At the LAK on r2SCAN geometries level, an O atom (bonded to 3 Ga; 2.90 Å from the defect) at an O vacancy holding one H (charge -1; as H on metal; the missing O was bonded to 1 In and 2 Ga; nearest metals Ga at 1.8 Å, In at 2.1 Å, Ga at 2.4 Å, In at 3.0 Å and Ga at 3.6 Å) in amorphous In-Ga oxide (In:Ga = 1:2) (remark: such values missed their lab check; a learned potential made the glass; it may ionize in a larger cell; metals trap two of the electrons, and in HSE06 such forms are almost never as stable as charge +1) shows an oxygen-17 quadrupolar coupling C_Q of 4.92 MHz.
At the LAK on r2SCAN geometries level, an O atom (bonded to 1 In and 2 Zn; 2.85 Å from the defect) at an O vacancy holding one H (charge +1; as H on metal; the missing O was bonded to 3 In and 1 Ga; nearest metals Ga at 1.7 Å, In at 2.4 Å, In at 2.4 Å, In at 2.8 Å and Zn at 3.5 Å) in amorphous In-Ga-Zn oxide (In:Ga:Zn = 5:1:6) (remark: such values missed their lab check; a learned potential made the glass) shows an oxygen-17 quadrupolar coupling C_Q of 4.00 MHz.
At the r²SCAN level, an O atom (bonded to 4 In; 3.87 Å from the defect) at interstitial H (charge -1; as a hydroxyl; nearest metals In at 2.5 Å, In at 2.7 Å, In at 2.8 Å, In at 2.9 Å and In at 2.9 Å) in amorphous In2O3 (remark: such values missed their lab check; a learned potential made the glass; it may ionize in a larger cell; metals trap two of the electrons, and in HSE06 such forms are almost never as stable as charge +1; includes a lasting rearrangement of the glass) shows an oxygen-17 quadrupolar coupling C_Q of -1.78 MHz and a η (EFG) of 0.33.
At the LAK on r2SCAN geometries level, an O atom (bonded to 1 In, 1 Ga and 1 Zn; 2.81 Å from the defect) at interstitial H (charge +1; as a hydroxyl; nearest metals Ga at 2.4 Å, Ga at 2.6 Å, In at 2.6 Å, Zn at 2.8 Å and In at 3.3 Å) in amorphous In-Ga-Zn oxide (In:Ga:Zn = 1:4:1) (remark: such values missed their lab check; a learned potential made the glass; includes a lasting rearrangement of the glass) shows an oxygen-17 quadrupolar coupling C_Q of 4.21 MHz.
According to LAK on r2SCAN geometries, an O atom (neighbours Zn at 2.05 Å (which has 4 O), In at 2.10 Å (4 O), In at 2.15 Å (6 O), In at 2.17 Å (4 O); 2.68 Å from the defect) at an O vacancy with one H 2.2 Å away (charge -1; as H on metal; the missing O was bonded to 3 In and 1 Ga; the metals nearest to the vacant site are Ga at 1.6 Å, In at 2.2 Å, In at 2.5 Å, In at 2.5 Å and Ga at 3.4 Å) in amorphous In-Ga-Zn oxide (In:Ga:Zn = 2:1:2) (remark: such values missed their lab check; a learned potential made the glass; it may ionize in a larger cell; metals trap two of the electrons, and in HSE06 such forms are almost never as stable as charge +1) has an oxygen-17 quadrupolar coupling C_Q of -1.58 MHz and a η (EFG) of 0.18.
At the LAK on r2SCAN geometries level, an O atom (bonded to 1 In and 2 Zn; 3.74 Å from the defect) at interstitial H (charge +1; as a hydroxyl; nearest metals Zn at 2.4 Å, Zn at 2.5 Å, Zn at 2.5 Å, Zn at 2.6 Å and In at 2.7 Å) in a-InZnO (In:Zn = 1:5) (remark: such values missed their lab check; a learned potential made the glass) shows an oxygen-17 quadrupolar coupling C_Q of 4.78 MHz.
According to LAK on r2SCAN geometries, an O atom (bonded to 2 Ga and 2 Zn; to 1 In and 2 Ga without the defect; 2.35 Å from the defect) at interstitial H (charge -1; as H on metal; nearest metals In at 1.8 Å, Ga at 1.9 Å, Ga at 2.7 Å, Ga at 3.2 Å and In at 3.2 Å) in a-InGaZnO (In:Ga:Zn = 2:1:1) (remark: such values missed their lab check; a learned potential made the glass; the structure isn't a minimum in HSE06; usually not the lowest form at this charge; includes a lasting rearrangement of the glass) has an oxygen-17 quadrupolar coupling C_Q of -2.02 MHz.
At the HSE06 on r2SCAN geometries level, an O atom (bonded to 1 In and 2 Ga; 3.53 Å from the defect) at interstitial H (charge -1; as a hydroxyl; nearest metals Ga at 2.3 Å, Ga at 2.5 Å, In at 2.5 Å, In at 3.2 Å and In at 3.2 Å) in a-InGaO (In:Ga = 1:1) (remark: such values missed their lab check; a learned potential made the glass; metals trap two of the electrons, and in HSE06 such forms are almost never as stable as charge +1; includes a lasting rearrangement of the glass; the sign means little, as η is near 1) shows an oxygen-17 quadrupolar coupling C_Q of 5.97 MHz.